First-principles data

Q: What does DFT-HSE06 give for the (100) surface of Cs2AsF5 (I4mm) (16.5 Å film)?
A: The calculated smallest direct gap is 5.923 eV.